DFT results

Task: estimate the r2SCAN result for hexagonal close-packed Tm.
Answer: bulk resistivity times mean free path along the axis where the product is largest 19.5 ×10⁻¹⁶ Ω m² and degree of transport spin polarisation 3 %

Q: What does r2SCAN give for Zr₃Fe₂Co in Cmmm?
A: The bulk resistivity times mean free path along the axis where the product is largest is 12.6 ×10⁻¹⁶ Ω m² and the degree of transport spin polarisation is 34 %.

Q: What does r2SCAN give for Y₄Nb₂Al₃C₃ in C2/c?
A: The bulk resistivity times mean free path along the axis where the product is largest is 79.9 ×10⁻¹⁶ Ω m².

Task: estimate the r2SCAN result for MoCrIr2 in Pmm2.
Answer: bulk resistivity times mean free path along the axis where the product is largest 22.8 ×10⁻¹⁶ Ω m²

Q: What does r2SCAN give for RhZn₂Ge₂ in C2/m?
A: The bulk resistivity times mean free path along the axis where the product is largest is 30.9 ×10⁻¹⁶ Ω m².

Task: estimate the r2SCAN result for InZr5S8 in C2/m.
Answer: bulk resistivity times mean free path along the axis where the product is largest 73.4 ×10⁻¹⁶ Ω m²

Task: estimate the r2SCAN result for Sc₃TiAs₄ in Cmmm.
Answer: bulk resistivity times mean free path along the axis where the product is largest 22.8 ×10⁻¹⁶ Ω m²

Task: estimate the r2SCAN result for Ti5GaTe2 in I4/mcm.
Answer: bulk resistivity times mean free path along the axis where the product is largest 24.5 ×10⁻¹⁶ Ω m² and degree of transport spin polarisation 1 %